Simulation summary

We ran TASK on monoclinic PbBrI in P2₁/m, no. 11 (-1% equibiaxial strain in (100)) and found that its calculated E_g is 3.98 eV.
When tetragonal Ba₂Lu₂O₅ in P4/mmm, no. 123 ((001)-plane biaxial strain: +3%, cell clamped out of plane) is calculated with r2SCAN+D4, the min. optical phonon freq. at Γ (imag. as negative) is -38.32 cm-1, the average high-frequency dielectric constant is 3.965, the direction-averaged n(0) is 1.991 and the birefringence n_∥ − n_⊥ relative to the optic axis is 0.034.
We ran HSE06+D3(BJ) on monoclinic ordered Hf₀.₅Zr₀.₅SeTe in Pm, no. 6 and found that its E_form is -1.27 eV per atom.
We ran AM05 on orthorhombic Hf₂TaSn in Cmcm, no. 63 and found that its calculated E_g is 0.00 eV.
When MnAl in Pm-3m is calculated with DFT-PBEsol (remark: without LO-TO splitting), the highest phonon wavenumber at q = 0 (without LO–TO splitting) is 346 cm-1.
When rhombohedral ordered Rb₂S₀.₅Se₀.₅ in R-3m, no. 166 is calculated with DFT-r2SCAN (remark: without LO-TO splitting), the highest phonon wavenumber at q = 0 (without LO–TO splitting) is 163 cm-1.
We ran DFT-HSE06 on rhombohedral AgLaO₂ in R-3m, no. 166 and found that its atomic volume is 19.4 Å3/atom.
When trigonal TlMgScCl₆ in P312, no. 149 is calculated with PET-OMat-S (machine-learned potential), the atomic volume is 29.8 Å3/atom.
When rhombohedral NaTlSe₂ in R-3m, no. 166 is calculated with N12-SX, the calculated lowest direct band-gap energy E_dir is 0.948 eV.
When orthorhombic AlB₂PAs₂ in Imm2, no. 44 is calculated with DFT-HSE06, the calculated E_g is 1.37 eV.
We ran PET-OMat-S (machine-learned potential) on cubic VCo₃S₄ in P-43m, no. 215 (in the VCo₃Se₄ lattice) (remark: without LO-TO splitting) and found that its highest phonon wavenumber at q = 0 (without LO–TO splitting) is 441 cm-1.
We ran PET-OMAD-S (machine-learned potential) on tetragonal CaRh₂GeP in I4mm, no. 107 and found that its C44 is 60.58 GPa, its Hill-averaged Poisson ratio is 0.273, its longitudinal sound velocity v_l (polycrystalline) is 5.379 km/s, its transverse sound velocity v_t of the polycrystalline aggregate is 3.004 km/s and its θ_D from the mean sound velocity is 392.0 K.